DFT results

SiH₂Br₂ on Si-terminated tetragonal MoSi₂(112) was studied in detailed balance with unit sticking on optB88-vdW//rev-vdW-DF2 (remark: the same calculation in rev-vdW-DF2 missed its lab check on binding energies), where its log10(k_des/s⁻¹) at 200 °C equals 11.1, its log10(k_des/s⁻¹) at 300 °C equals 11.9 and its log10(k_des/s⁻¹) at 400 °C equals 12.5.
Within detailed balance with unit sticking on rev-vdW-DF2, CH3F adsorbed on Ir(111) (remark: this method missed its lab check on binding energies) is found to have a log10(k_des/s⁻¹) at 200 °C of 12.3, a log10(k_des/s⁻¹) at 300 °C of 12.5 and a log10(k_des/s⁻¹) at 400 °C of 12.6.
Within detailed balance with unit sticking on rev-vdW-DF2, Al(N(CH3)2)(CH3)2 adsorbed on Al-terminated Al3Ti(110) (remark: this method missed its lab check on binding energies; some starts fell apart, so it may be short-lived) is found to have a log10(k_des/s⁻¹) at 200 °C of 2.3, a log10(k_des/s⁻¹) at 300 °C of 5.2 and a log10(k_des/s⁻¹) at 400 °C of 7.3.
MoI4 adsorbed on Si-terminated Mo3Si(110) was studied in detailed balance with unit sticking on optB88-vdW//rev-vdW-DF2 (remark: the same calculation in rev-vdW-DF2 missed its lab check on binding energies), where its log10(k_des/s⁻¹) at 200 °C equals -22.3, its log10(k_des/s⁻¹) at 300 °C equals -15.2 and its log10(k_des/s⁻¹) at 400 °C equals -10.2.
Hdmap adsorbed on Ni/Si-terminated NiSi(111) (Hdmap: 1-dimethylamino-2-propanol) was studied in detailed balance with unit sticking on optB88-vdW//rev-vdW-DF2 (remark: the same calculation in rev-vdW-DF2 missed its lab check on binding energies), where its log10(k_des/s⁻¹) at 200 °C equals 4.1, its log10(k_des/s⁻¹) at 300 °C equals 6.5 and its log10(k_des/s⁻¹) at 400 °C equals 8.1.
NH₃(ads) on RhAl(110) with Al/Rh termination was studied in detailed balance with unit sticking on RPBE//rev-vdW-DF2 (remark: the same calculation in rev-vdW-DF2 missed its lab check on binding energies), where its log10(k_des/s⁻¹) at 200 °C equals 11.6, its log10(k_des/s⁻¹) at 300 °C equals 12.2 and its log10(k_des/s⁻¹) at 400 °C equals 12.6.
Within detailed balance with unit sticking on r2SCAN+rVV10//rev-vdW-DF2, SiH₂Cl₂ adsorbate on NiSi₂(111), Si-terminated (remark: the same calculation in rev-vdW-DF2 missed its lab check on binding energies) is found to have a log10(k_des/s⁻¹) at 200 °C of 12.4, a log10(k_des/s⁻¹) at 300 °C of 12.8 and a log10(k_des/s⁻¹) at 400 °C of 13.1.
EtCpH adsorbed on Ni-terminated δ-Ni2Si(100) (axes b < a < c) (EtCpH: 1-ethylcyclopentadiene) was studied in detailed balance with unit sticking on r2SCAN+rVV10//rev-vdW-DF2 (remark: the same calculation in rev-vdW-DF2 missed its lab check on binding energies), where its log10(k_des/s⁻¹) at 200 °C equals -7.2, its log10(k_des/s⁻¹) at 300 °C equals -2.7 and its log10(k_des/s⁻¹) at 400 °C equals 0.4.
Within detailed balance with unit sticking on optB88-vdW//rev-vdW-DF2, Ti(CH₃)Cl₃/γ-TiAl(110) (Al-terminated) (remark: the same calculation in rev-vdW-DF2 missed its lab check on binding energies) is found to have a log10(k_des/s⁻¹) at 200 °C of -5.9, a log10(k_des/s⁻¹) at 300 °C of -1.7 and a log10(k_des/s⁻¹) at 400 °C of 1.3.
Within detailed balance with unit sticking on rev-vdW-DF2, cyclo[CH2CH2CH2CH2CH2CH2] adsorbed on Si-terminated TiSi(210) (axes b < c < a) (remark: this method missed its lab check on binding energies) is found to have a log10(k_des/s⁻¹) at 200 °C of 9.8, a log10(k_des/s⁻¹) at 300 °C of 10.7 and a log10(k_des/s⁻¹) at 400 °C of 11.4.
Within detailed balance with unit sticking on RPBE//rev-vdW-DF2, CH2NH adsorbed on Si-terminated HfSi(210) (axes b < c < a) (remark: the same calculation in rev-vdW-DF2 missed its lab check on binding energies) is found to have a log10(k_des/s⁻¹) at 200 °C of 7.5, a log10(k_des/s⁻¹) at 300 °C of 9.2 and a log10(k_des/s⁻¹) at 400 °C of 10.5.
Within detailed balance with unit sticking on optB88-vdW//rev-vdW-DF2, cyclo[C(CH2CH3)CH2CH2CH2CH] adsorbed on Si-terminated CoSi2(111) (remark: the same calculation in rev-vdW-DF2 missed its lab check on binding energies) is found to have a log10(k_des/s⁻¹) at 200 °C of 8.6, a log10(k_des/s⁻¹) at 300 °C of 10.0 and a log10(k_des/s⁻¹) at 400 °C of 10.9.
WH2Cp2 adsorbed on W(110) was studied in detailed balance with unit sticking on rev-vdW-DF2 (remark: this method missed its lab check on binding energies; some starts fell apart, so it may be short-lived), where its log10(k_des/s⁻¹) at 200 °C equals -36.2, its log10(k_des/s⁻¹) at 300 °C equals -26.7 and its log10(k_des/s⁻¹) at 400 °C equals -20.1.
Within detailed balance with unit sticking on r2SCAN+rVV10//rev-vdW-DF2, NH₃(ads) on Ti₅Si₃(0001) with Si/Ti termination (remark: the same calculation in rev-vdW-DF2 missed its lab check on binding energies; run without spin, with rev-vdW-DF2's change with spin added; the program warned about an electronic state) is found to have a log10(k_des/s⁻¹) at 200 °C of 2.0, a log10(k_des/s⁻¹) at 300 °C of 4.3 and a log10(k_des/s⁻¹) at 400 °C of 5.9.
Co(acac)2 adsorbed on Co/Si-terminated CoSi(100) (acac: acetylacetonate) was studied in detailed balance with unit sticking on r2SCAN+rVV10//rev-vdW-DF2 (remark: the same calculation in rev-vdW-DF2 missed its lab check on binding energies; may be bound too weakly, as this method favours another spin; the slab's lower magnetic state isn't used), where its log10(k_des/s⁻¹) at 200 °C equals -9.8, its log10(k_des/s⁻¹) at 300 °C equals -4.7 and its log10(k_des/s⁻¹) at 400 °C equals -1.1.
Within detailed balance with unit sticking on r2SCAN+rVV10//rev-vdW-DF2, Ti(C6H6)2 adsorbed on Si-terminated C54-TiSi2(111) (remark: the same calculation in rev-vdW-DF2 missed its lab check on binding energies) is found to have a log10(k_des/s⁻¹) at 200 °C of 6.0, a log10(k_des/s⁻¹) at 300 °C of 7.9 and a log10(k_des/s⁻¹) at 400 °C of 9.2.